First-principles data

compound; theory; remark; result
amorphous Al60Si20Y20 oxynitride with 30% N; r²SCAN with HSE06's shift; a learned potential made the glass; "theoretical Tauc gap 4.90 eV; refractive index at 633 nm 1.847"
a-Zn₀.₆₃W₀.₂Ge₀.₁₇O₁.₅₇; r²SCAN with HSE06's shift; a learned potential made the glass; "theoretical Tauc gap 4.15 eV; refractive index at 633 nm 1.924"
a-Si₀.₅K₀.₃P₀.₁₅Na₀.₀₅O₁.₅₅; r²SCAN with HSE06's shift; a learned potential made the glass; "theoretical Tauc gap 6.44 eV; refractive index at 633 nm 1.465"
amorphous silicon yttrium aluminum boron oxynitride (Y/(Si+Y+Al+B) = 0.28, Al/(Si+Y+Al+B) = 0.22, B/(Si+Y+Al+B) = 0.1, N/(N+O) = 0.15); r²SCAN with HSE06's shift; a learned potential made the glass; "theoretical Tauc gap 5.36 eV; refractive index at 633 nm 1.759"
a-Ge₀.₃₂Te₀.₄₃Se₀.₂₅; r²SCAN with HSE06's shift; "a learned potential made the glass; this method failed a lab check: Tauc gap, between like materials"; theoretical Tauc gap 0.746 eV
amorphous silicon boron oxynitride (B/(Si+B) = 0.05, N/(N+O) = 0.05); r²SCAN with HSE06's shift; a learned potential made the glass; "theoretical Tauc gap 7.24 eV; refractive index at 633 nm 1.492"
a-Sn₀.₁₄Ge₀.₅Sb₀.₀₅S₀.₃₁; r²SCAN with HSE06's shift; "a learned potential made the glass; this method failed a lab check: Tauc gap, between like materials"; theoretical Tauc gap 0.471 eV
a-Sn₀.₅₂Si₀.₃W₀.₁₈O₂.₁₈; r²SCAN with HSE06's shift; a learned potential made the glass; "theoretical Tauc gap 3.78 eV; refractive index at 633 nm 1.840"